rhombohedral Y3InO6 (space group R-3, rhombohedral), O_i by r2SCAN with HSE06 band edges → unpaired electron number in the q = +2 state 0.00, unpaired electron number in the q = +1 state 1, unpaired electron number in the q = 0 state 0.00, unpaired electron number in the q = -2 state 0.00
tetragonal ZnBr2 (space group I41/acd, tetragonal), Li_i, optimal growth conditions for forming the defect by r2SCAN+rVV10 with HSE06 band edges (remark: further charges may be stable) → defect formation energy at mid-gap 0.10 eV
InSiTe3 (space group C2/m), I on Te's site, site 4i at 0.25 0 0.26 by HSE06 hybrid DFT (remark: further charges may be stable) → E(+/0) - E_VBM 1.07 eV, E_CBM - E(+/0) 0.03 eV
monoclinic BaMo3O10(10-1) surface (space group P21/c, monoclinic), top layer 2 O, then O, Mo, MoO, O, half a layer of O, Ba, O, Mo, 2 O, O, 2 O, O and Mo, pattern: 1 of 2 that end so, from the bulk band edges by r2SCAN meta-GGA → valence band maximum below the vacuum level 8.72 eV